First-principles data

DFT (r2SCAN) run on BaP8 (P-1) finished: formation energy = -0.4 eV atom⁻¹
r2SCAN+rVV10 and r2SCAN run on P-phase Cu2MoS4 finished: elastic modulus c11 = 123 GPa, elastic modulus c12 = 14.0 GPa, elastic modulus c13 = 8.7 GPa, elastic modulus c33 = 28.2 GPa, elastic modulus c44 = 9.4 GPa, elastic modulus c66 = 21.2 GPa
r2SCAN+rVV10 run on Ba2LuInSe5 (Cmc21) finished: root-mean-square displacement of barium atoms along a at 298 K = 0.095 angstrom, b-axis RMS displacement of Ba at 298 K = 0.112 angstrom, rms displacement of Ba along c at 298 K = 0.113 angstrom, root-mean-square displacement of lutetium atoms along a at 298 K = 0.092 angstrom, b-axis RMS displacement of Lu at 298 K = 0.101 angstrom, rms displacement of Lu along c at 298 K = 0.100 angstrom
DFT (r2SCAN) run on Cd3BeS4 (I-42m) finished: wavenumber of the highest-lying longitudinal polar phonon = 518 1/cm
hybrid DFT (HSE06) run on Y3Ag4AsS8 (R-3m) finished: high-frequency dielectric constant = 8.83, refraction index = 2.97, double refraction = 0.270, optical reflectivity at photon energies below Eg = 0.246, electronic part of the polarisability (αel) = 57.7 Å³ per formula unit
r2SCAN+SOC run on CuPSe (Pnma), holes (remark: The undoped crystal's own electrons and holes change the coefficient by 10 μV/K or more up to 10²¹ per cm³ at 300 K, up to 10²¹ at 600 K and up to 10²¹ at 900 K, and the second set's often at heavier doping and lower temperature too. Those values, of which some even have their sign reversed, hang on the overlap, and on giving electrons and holes the same relaxation time. r2SCAN can close a real gap) finished: maximum S²σ/τ at 300 K = 2.6 ×10¹⁰ W/(m K² s), maximum S²σ/τ at 600 K = 4.2 ×10¹⁰ W/(m K² s), maximum S²σ/τ at 900 K = 4.6 ×10¹⁰ W/(m K² s)
DFT (r2SCAN) run on BaAl4O7 (Pmn21), evaluated at temperature T = 300 K finished: lattice heat conductivity = 2.5 W m-1 K-1, κ_lat without phonon-isotope scattering = 2.6 W m-1 K-1, polycrystalline lattice thermal conductivity (100 nm grain size) = 2.4 W m-1 K-1, lattice component of thermal diffusivity = 1.2 mm²/s, volumetric heat capacity at constant volume = 2.07 MJ/(m³ K), anharmonic linewidth/frequency (heat-capacity-weighted, %) = 2.3
HSE06+SOC run on CaF2 (Fm-3m), holes finished: maximum S²σ/τ at 300 K = 38 ×10¹⁰ W/(m K² s), maximum S²σ/τ at 600 K = 77 ×10¹⁰ W/(m K² s), maximum S²σ/τ at 900 K = 100 ×10¹⁰ W/(m K² s)
DFT (r2SCAN) run on CaCuSeF (P4/nmm) finished: static dielectric constant ε0 = 14
hybrid DFT (HSE06) run on Bi14WO24 (P1) finished: high-frequency dielectric constant = 4.86, refraction index = 2.21, double refraction = 0.021, optical reflectivity at photon energies below Eg = 0.141, electronic part of the polarisability (αel) = 89.6 Å³ per formula unit
DFT (r2SCAN) run on Ba2InO3F (P4/nmm) finished: high-frequency dielectric constant = 3.61, ionic dielectric constant = 16.6, refraction index = 1.90, double refraction = 0.047, optical reflectivity at photon energies below Eg = 0.096, electronic part of the polarisability (αel) = 13.5 Å³ per formula unit
r2SCAN+rVV10 run on Rb2TiP2 (Ibam), evaluated at temperature T = 300 K finished: κL along a in a single 100 nm grain = 0.87 W m-1 K-1, κL along b in a single 100 nm grain = 0.62 W m-1 K-1, lattice contribution to the thermal conductivity along c within one grain of size 100 nm = 3.6 W m-1 K-1
r2SCAN and r2SCAN+rVV10 run on ZnTe (P63mc) finished: no = 2.788, refractive index for light polarized along the c axis = 2.793; vs experiment: ZnTe (cubic, F-43m): refractive index = 2.99 (at 633 nm); ZnTe (zincblende, F-43m): refractive index = 2.8 (at 1030 nm)
hybrid DFT (HSE06) run on MnInAlTe4 (I-4) finished: high-frequency dielectric constant = 7.17, refraction index = 2.68, double refraction = 0.020, optical reflectivity at photon energies below Eg = 0.208, electronic part of the polarisability (αel) = 37.3 Å³ per formula unit
DFT (r2SCAN) run on LiSr3TaO6 (R-3c) finished: formation energy = -3.1 eV atom⁻¹
r2SCAN+SOC run on LaScTeO6 (P-31c), p-type transport finished: thermoelectric power at 600 K and a carrier density of 1e+18 cm⁻³ = 800 μV K⁻¹, thermoelectric power at 600 K and a carrier density of 1e+19 cm⁻³ = 602 μV K⁻¹, thermoelectric power at 600 K and a carrier density of 1e+20 cm⁻³ = 404 μV K⁻¹, thermoelectric power at 600 K and a carrier density of 1e+21 cm⁻³ = 212 μV K⁻¹